Simulation summary

Mg2CdZnTe4 (Pmm2, orthorhombic)
functional: PBEsol+U
energy of mixing from Cd3ZnTe4 and Mg3ZnTe4 in the Pmm2 structure: 2.163 meV/atom